| Crystal | Space group | System | Method | Remark | Result |
|---|---|---|---|---|---|
| rhombohedral perovskite lanthanum gallate | - | - | DFT (r2SCAN) | - | formation energy -2.97 eV/atom |
| PbSnS2 | P21/c | sheet, 2 layers | rVV10 | - | electron affinity 3.31 eV |
| (100)-oriented orthorhombic PdIrGe<sub>2</sub> surface | No. 31 | 10.9 Å thick | optB88-vdW | - | work function 4.66 eV |
| (100)-oriented tetragonal PtIrTiMg surface | No. 119 | 8.3 Å thick | DFT (r2SCAN) | - | mean distance to the nearest neighbour 2.634 Å; distance between the film's outermost nuclei 7.104 Å; shortest distance between two atoms 2.548 Å |
| MgInVCl6 | P312 | (11-20) surface, 6.3 Å film | optB88-vdW | - | largest spin moment on one atom 1.946 μB |
| rhombohedral Pt<sub>3</sub>Sr | No. 166 | neutral V<sub>Sr</sub> (16-fold site), 36-atom supercell | r2SCAN-L | - | density of states within about 0.4 eV of the Fermi level 0.586 states/eV per atom |
| tetragonal V<sub>2</sub>S | No. 129 | neutral S<sub>V</sub> (14-fold site), 24-site supercell, μ_V at the V-rich limit | DFT (LDA) | doubtful: it includes the strain energy of another functional's geometry | formation energy 2.27 eV |
| L12 InPt<sub>3</sub> | No. 221 | Zn<sub>Pt</sub>, 1 out of 24 | DFT (r2SCAN) | - | substitution energy -0.66 eV |
| hexagonal FGT | No. 194 | atomically thin sheet, thickness of 2 layers | r2SCAN+rVV10 | - | cleavage energy 0.43 J/m2 |
| SrIr2CuGa4 | R-3m | (11-20) surface, 4.2 Å film | vdW-DF-cx | - | work function 3.04 eV |
| cubic Al<sub>16</sub>Co<sub>7</sub>Ti<sub>6</sub> | No. 225 | Zn<sub>Co</sub> (site 1 of 2), 1 out of 7 | DFT (r2SCAN) | - | density of states within about 0.4 eV of the Fermi level 0.540 states/eV per atom |
| (11-20)-oriented rhombohedral PtY<sub>2</sub>Te surface | No. 160 | 10.3 Å thick | PET-OMAD-S (machine-learned potential) | - | surface energy 1.01 J/m2 |
| (100)-oriented orthorhombic ordered Cd<sub>0.8</sub>Hg<sub>0.2</sub>S<sub>0.6</sub>Se<sub>0.4</sub> surface | No. 44 | 8.4 Å thick | hybrid DFT (HSE06) | - | calculated smallest direct gap 2.228 eV |
| tetragonal tantalum arsenide | No. 109 | Nb<sub>Ta</sub>, 1 out of 18 | DFT-PBEsol | - | substitution energy -0.30 eV |
| Sc3Ru2PdIn3 | P-62m | - | DFT-PBEsol | - | density of states within about 0.2 eV of the Fermi level 0.785 states/eV per atom; shear modulus (Hill average) 26.79 GPa; Young's modulus (Hill average) 74.72 GPa; elastic constant C11 161.6 GPa; elastic constant C12 132.0 GPa; elastic constant C13 98.54 GPa |
| trigonal InPdPtY | No. 164 | neutral V<sub>Pt</sub>, 32-atom supercell | DFT (r2SCAN) | - | mean outward shift of the defect site's first shell of neighbours -0.005 Å; largest shift of a host atom 0.085 Å |
| monoclinic W<sub>4</sub>TaS<sub>8</sub>Se<sub>2</sub> | No. 8 | atomically thin sheet, thickness of 2 layers | HSE06+D3(BJ) | - | work function 5.85 eV |
| monoclinic Zn<sub>2</sub>Ag<sub>4</sub>YSr<sub>9</sub> | No. 8 | middle dopant pair | hybrid DFT (HSE06) | doubtful: it includes the strain energy of another functional's geometry | interaction energy of the pair (negative for attraction) 0.070 eV |
| CsLi3Nb4S12 | Im-3 | - | PBEsol+DMFT | - | largest lasting moment of a d shell in the paramagnet 0.031 μB; largest instantaneous moment of a d shell 1.652 μB |
| hexagonal Cu<sub>3</sub>Mg<sub>2</sub>P | No. 194 | Cd<sub>Mg</sub>, 1 out of 12 | DFT (r2SCAN) | - | density of states within about 0.4 eV of the Fermi level 0.210 states/eV per atom |
| (10-10)-oriented hexagonal NiMoAs surface | No. 189 | 15.5 Å thick | r2SCAN+rVV10 | - | work function 4.32 eV |
| (010)-oriented monoclinic Na<sub>3</sub>Fr<sub>2</sub>Br<sub>5</sub> surface | No. 12 | 7.0 Å thick | hybrid DFT (HSE06) | - | ionization potential 6.33 eV |
| Nb7Mn6 | R-3m | (10-11) surface, 12.6 Å film | PET-OMat-S (machine-learned potential) | - | surface energy 2.55 J/m2 |
| cubic ordered Ta<sub>0.25</sub>Nb<sub>0.75</sub>Co<sub>2</sub>Al | No. 221 | - | MACE-MPA-0 (machine-learned potential) | - | formation energy -0.42 eV/atom |
| (11-20)-oriented trigonal Co<sub>2</sub>Rh<sub>3</sub>Ru surface | No. 156 | 5.3 Å thick | DFT-PBEsol | - | surface energy 3.00 J/m2 |
| (11-20)-oriented trigonal CrMgRbBr<sub>6</sub> surface | No. 149 | 10.0 Å thick | DFT-PBEsol | - | magnetic moment 0.33 μB/atom |
| Ti3InS6 | P-3m1 | neutral Ti vacancy (site 2 of 2), 30-atom cell, from the pure elements | hybrid DFT (HSE06) | doubtful: it includes the strain energy of another functional's geometry | formation energy 3.31 eV |
| (100)-oriented orthorhombic TlCs<sub>2</sub>Sb surface | No. 44 | 9.2 Å thick | TASK | - | ionization potential 1.37 eV |
| cubic GaRhFeZr | No. 216 | - | DFT-PBEsol | - | elastic constant C44 94.01 GPa; Poisson's ratio (Hill average) 0.302; longitudinal speed of sound in a polycrystal 5.865 km/s; transverse speed of sound in a polycrystal 3.125 km/s; elastic Debye temperature 428.4 K |
| tetragonal Bi<sub>3</sub>O<sub>4</sub>Br | No. 123 | neutral V<sub>Bi</sub> (8-fold site), 32-atom supercell | DFT (r2SCAN) | - | mean outward shift of the defect site's first shell of neighbours 0.172 Å; largest shift of a host atom 0.203 Å |
| (010)-oriented monoclinic strontium sulfite surface | No. 11 | 7.9 Å thick | HSE06@PBE | - | electron affinity 1.41 eV |
| tetragonal indium nitride | No. 139 | neutral V<sub>In</sub>, in-plane strain: -2.4% biaxial, plane: (001), cell size: 32 atoms, μ_In at the In-rich limit | DFT (LDA) | doubtful: it includes the strain energy of another functional's geometry | formation energy 4.01 eV |